rev-vdW-DF2 run on RhH(CO)4 adsorbed on the Rh(111) surface precovered with 7.9 × 10^14 O atoms/cm², lateral cell area: 1.01 nm² (remark: a ligand is bound by another atom than usual; the layer rearranges into a higher form than its reference, and a lower one may exist; an adsorbed state may be short-lived; it may split as it lands; the search may have missed a lower arrangement of the layer) finished: nearest-neighbor distance from adsorbate Rh to surface Rh = 2.92 Å, shortest interfacial C–Rh bond, adsorbate C to surface Rh = 2.02 Å, shortest interfacial H–Rh bond, adsorbate H to surface Rh = 1.71 Å, length of the longest Rh-C bond within the adsorbed species = 2.07 Å, length of the longest C-O bond within the adsorbed species = 1.21 Å, rhodium–oxygen bond length in the adsorbate = 2.36 Å